{"compound": "NaGaW2O8", "space_group": "C2/c", "system": "temperature: 900, bands: hse06, carriers: electrons, doping: 19", "method": "phonons at Γ and the response to a field (r2SCAN+U)", "static dielectric constant used in AMSET": 13.9, "polar phonon effective energy ħω_eff [meV]": 69}
{"compound": "indium(II) selenide", "space_group": "P6₃mc", "system": "temperature: 600, bands: hse06, carriers: electrons, doping: 19", "method": "phonons at Γ and the response to a field (r2SCAN+rVV10)", "static dielectric constant used in AMSET": 9.6, "polar phonon effective energy ħω_eff [meV]": 26}
{"compound": "diyttrium tritelluride", "space_group": "Fddd", "method": "phonons at Γ and the response to a field (r2SCAN+rVV10)", "static dielectric constant used in AMSET": 16.5, "polar phonon effective energy ħω_eff [meV]": 23}
{"compound": "cadmium silicon diphosphide", "space_group": "I-42d", "system": "temperature: 600, carriers: holes, doping: 19", "method": "phonons at Γ and the response to a field (r2SCAN+rVV10)", "static dielectric constant used in AMSET": 12.0, "polar phonon effective energy ħω_eff [meV]": 40}
{"compound": "Bi4Al2S9", "space_group": "P-3c1", "method": "phonons at Γ and the response to a field (r2SCAN+rVV10)", "static dielectric constant used in AMSET": 31.9, "polar phonon effective energy ħω_eff [meV]": 34}
{"compound": "orthorhombic GeS", "space_group": "Pnma", "method": "phonons at Γ and the response to a field (r2SCAN+D4)", "static dielectric constant used in AMSET": 17.2, "polar phonon effective energy ħω_eff [meV]": 36}
{"compound": "silicon monoselenide", "space_group": "Cmc2₁", "system": "temperature: 600, bands: hse06, carriers: holes, doping: 19", "method": "phonons at Γ and the response to a field (r2SCAN)", "static dielectric constant used in AMSET": 10.1, "polar phonon effective energy ħω_eff [meV]": 15}
{"compound": "AgCuCdSiTe₄", "space_group": "I-4", "method": "phonons at Γ and the response to a field (r2SCAN+rVV10)", "static dielectric constant used in AMSET": 12.4, "polar phonon effective energy ħω_eff [meV]": 18}
{"compound": "lead disulfide", "space_group": "P-3m1", "method": "phonons at Γ and the response to a field (r2SCAN+rVV10)", "static dielectric constant used in AMSET": 25.2, "polar phonon effective energy ħω_eff [meV]": 30}
{"compound": "magnesium tetraboride", "space_group": "Pnma", "method": "phonons at Γ and the response to a field (r2SCAN)", "static dielectric constant used in AMSET": 22.0, "polar phonon effective energy ħω_eff [meV]": 37}
{"compound": "SrPo", "space_group": "Fm-3m", "method": "phonons at Γ and the response to a field (r2SCAN)", "static dielectric constant used in AMSET": 11.3, "polar phonon effective energy ħω_eff [meV]": 17}
{"compound": "Zn₃BeS₄", "space_group": "R3m", "method": "phonons at Γ and the response to a field (r2SCAN+rVV10)", "static dielectric constant used in AMSET": 8.2, "polar phonon effective energy ħω_eff [meV]": 48}
{"compound": "SrBiO₃", "space_group": "R3", "method": "phonons at Γ and the response to a field (r2SCAN)", "static dielectric constant used in AMSET": 22.1, "polar phonon effective energy ħω_eff [meV]": 50}
{"compound": "Sc2MoO6", "space_group": "P321", "system": "temperature: 900, bands: hse06, carriers: electrons, doping: 19", "method": "phonons at Γ and the response to a field (r2SCAN+U)", "static dielectric constant used in AMSET": 37.3, "polar phonon effective energy ħω_eff [meV]": 71}
{"compound": "Ga₃AlN₄", "space_group": "Pm", "method": "phonons at Γ and the response to a field (r2SCAN)", "static dielectric constant used in AMSET": 9.4, "polar phonon effective energy ħω_eff [meV]": 95}
{"compound": "Ba3Hf2O7", "space_group": "I4/mmm", "method": "phonons at Γ and the response to a field (r2SCAN)", "static dielectric constant used in AMSET": 30.1, "polar phonon effective energy ħω_eff [meV]": 62}
{"compound": "KYTe₂", "space_group": "R-3m", "method": "phonons at Γ and the response to a field (r2SCAN+rVV10)", "static dielectric constant used in AMSET": 11.4, "polar phonon effective energy ħω_eff [meV]": 23}
{"compound": "RbYTe₂", "space_group": "P6₃/mmc", "method": "phonons at Γ and the response to a field (r2SCAN+rVV10)", "static dielectric constant used in AMSET": 11.1, "polar phonon effective energy ħω_eff [meV]": 21}
{"compound": "SrZnPF", "space_group": "P4/nmm", "method": "phonons at Γ and the response to a field (r2SCAN)", "static dielectric constant used in AMSET": 15.0, "polar phonon effective energy ħω_eff [meV]": 38}
{"compound": "Cu₂GaAlS₄", "space_group": "I-4", "method": "phonons at Γ and the response to a field (r2SCAN+rVV10)", "static dielectric constant used in AMSET": 8.7, "polar phonon effective energy ħω_eff [meV]": 46}
{"compound": "LiScS2", "space_group": "R-3m", "method": "phonons at Γ and the response to a field (r2SCAN)", "static dielectric constant used in AMSET": 19.2, "polar phonon effective energy ħω_eff [meV]": 50}
{"compound": "Al2BiSb", "space_group": "I-42d", "method": "phonons at Γ and the response to a field (r2SCAN+rVV10)", "static dielectric constant used in AMSET": 13.4, "polar phonon effective energy ħω_eff [meV]": 36}
{"compound": "Ag2BeSiTe4", "space_group": "I-42m", "system": "temperature: 900, bands: hse06, carriers: holes, doping: 19", "method": "phonons at Γ and the response to a field (r2SCAN)", "static dielectric constant used in AMSET": 11.6, "polar phonon effective energy ħω_eff [meV]": 24}
{"compound": "Mg2HgZn2Se5", "space_group": "Cmc21", "system": "temperature: 600, bands: hse06, carriers: holes, doping: 19", "method": "phonons at Γ and the response to a field (r2SCAN+rVV10)", "static dielectric constant used in AMSET": 9.6, "polar phonon effective energy ħω_eff [meV]": 23}